DFT results

r²SCAN gives tantalum nitride (space group P-6m2) (WC prototype, tensile loading in the [0001] direction at a fixed negative pressure of magnitude 2 GPa, other stresses relaxed, stress and strain referenced to the hydrostatic state) (remark: past the first instability in r2SCAN) a distance between the Ta-N neighbours that the load stretches most (at 32.5% tensile strain) of 2.540 Å, a distance between the Ta-N neighbours that the load stretches most (at 35% tensile strain) of 2.568 Å and a distance between the Ta-N neighbours that the load stretches most (at 37.5% tensile strain) of 2.594 Å.